Simulation summary

According to DFT (PBEsol), Al2RhOs (Fm-3m) has an e-ph-limited resistivity at 300 K, minimised over current direction of 2.77 uOhm cm, a ratio of the largest to the smallest principal resistivity of 1.00, a Ziman resistivity ρ_e-ph at T = 77 K of 0.35 uOhm cm, a phonon-limited temperature coefficient of resistivity α (300 K) of 0.39 % per K, an electron momentum relaxation time at 300 K (Drude model) of 38.8 fs and an unscreened plasma energy ħω_p calculated with the PBEsol functional of 6.74 eV.
According to DFT (PBEsol), Ni2CaSi2 (I4/mmm) has an e-ph-limited resistivity at 300 K, minimised over current direction of 11.74 uOhm cm, a ratio of the largest to the smallest principal resistivity of 1.11, a Ziman resistivity ρ_e-ph at T = 77 K of 1.69 uOhm cm, a phonon-limited temperature coefficient of resistivity α (300 K) of 0.381 % per K, an electron momentum relaxation time at 300 K (Drude model) of 13.2 fs and an unscreened plasma energy ħω_p calculated with the PBEsol functional of 5.42 eV.
At the DFT (PBEsol) level, Bi2LiNa (P4/mmm) shows an e-ph-limited resistivity at 300 K, minimised over current direction of 11.40 uOhm cm, a ratio of the largest to the smallest principal resistivity of 4.01, a Ziman resistivity ρ_e-ph at T = 77 K of 3.51 uOhm cm, a phonon-limited temperature coefficient of resistivity α (300 K) of 0.34 % per K, an electron momentum relaxation time at 300 K (Drude model) of 5.5 fs and an unscreened plasma energy ħω_p calculated with the PBEsol functional of 7.67 eV.
At the DFT (PBEsol) level, Hf3KP4 (R-3m) shows an e-ph-limited resistivity at 300 K, minimised over current direction of 50.97 uOhm cm, a ratio of the largest to the smallest principal resistivity of 6.23, a Ziman resistivity ρ_e-ph at T = 77 K of 11.54 uOhm cm, a phonon-limited temperature coefficient of resistivity α (300 K) of 0.37 % per K, an electron momentum relaxation time at 300 K (Drude model) of 9.4 fs and an unscreened plasma energy ħω_p calculated with the PBEsol functional of 2.71 eV.
At the DFT (PBEsol) level, Sc2TiSb3 (R-3m) shows an e-ph-limited resistivity at 300 K, minimised over current direction of 36.67 uOhm cm, a ratio of the largest to the smallest principal resistivity of 1.67, a Ziman resistivity ρ_e-ph at T = 77 K of 6.47 uOhm cm, a phonon-limited temperature coefficient of resistivity α (300 K) of 0.37 % per K, an electron momentum relaxation time at 300 K (Drude model) of 15.1 fs and an unscreened plasma energy ħω_p calculated with the PBEsol functional of 2.77 eV.
According to DFT (PBEsol), Zn2Li2Ge (I41/amd) has an e-ph-limited resistivity at 300 K, minimised over current direction of 26.53 uOhm cm, a ratio of the largest to the smallest principal resistivity of 1.41, a Ziman resistivity ρ_e-ph at T = 77 K of 5.49 uOhm cm, a phonon-limited temperature coefficient of resistivity α (300 K) of 0.36 % per K, an electron momentum relaxation time at 300 K (Drude model) of 7.6 fs and an unscreened plasma energy ħω_p calculated with the PBEsol functional of 4.69 eV.
At the DFT (PBEsol) level, ZnNiSc2 (Fm-3m) shows an e-ph-limited resistivity at 300 K, minimised over current direction of 28.30 uOhm cm, a ratio of the largest to the smallest principal resistivity of 1.00 and a resistivity of a square wire of width 8 nm at 300 K of 38.6 uOhm cm.
According to DFT (PBEsol), ZrHfB2O (R3m) has an e-ph-limited resistivity at 300 K, minimised over current direction of 9.92 uOhm cm, a ratio of the largest to the smallest principal resistivity of 2.62, a Ziman resistivity ρ_e-ph at T = 77 K of 1.06 uOhm cm, a phonon-limited temperature coefficient of resistivity α (300 K) of 0.42 % per K, an electron momentum relaxation time at 300 K (Drude model) of 17.5 fs and an unscreened plasma energy ħω_p calculated with the PBEsol functional of 4.74 eV.
According to DFT (r2SCAN), La2SiI (P63/mmc) has an e-ph-limited resistivity at 300 K, minimised over current direction of 29.62 uOhm cm, a ratio of the largest to the smallest principal resistivity of 12.73, a ρ_ph(77 K) from Ziman's formula with r2SCAN of 7.93 uOhm cm, a r2SCAN relative temperature coefficient of the electron-phonon resistivity, d(ln ρ)/dT, at 300 K of 0.35 % per K, a r2SCAN Drude scattering time τ at 300 K of 13.6 fs and an intraband plasma energy at the r2SCAN level of 2.90 eV.
At the DFT (PBEsol) level, ZnAuK (P4/nmm) shows an e-ph-limited resistivity at 300 K, minimised over current direction of 15.14 uOhm cm, a ratio of the largest to the smallest principal resistivity of 10.20 and a resistivity of a square wire of width 8 nm at 300 K of 26.7 uOhm cm.
At the DFT (PBEsol) level, Be2Ni3Mg (P4/mmm) shows an e-ph-limited resistivity at 300 K, minimised over current direction of 3.85 uOhm cm, a ratio of the largest to the smallest principal resistivity of 1.34, a Ziman resistivity ρ_e-ph at T = 77 K of 0.49 uOhm cm, a phonon-limited temperature coefficient of resistivity α (300 K) of 0.41 % per K, an electron momentum relaxation time at 300 K (Drude model) of 29.1 fs and an unscreened plasma energy ħω_p calculated with the PBEsol functional of 6.03 eV.
According to DFT (PBEsol), cubic perovskite MoBaO3 (Pm-3m) has an e-ph-limited resistivity at 300 K, minimised over current direction of 9.08 uOhm cm, a ratio of the largest to the smallest principal resistivity of 1.00 and a resistivity of a square wire of width 8 nm at 300 K of 16.0 uOhm cm.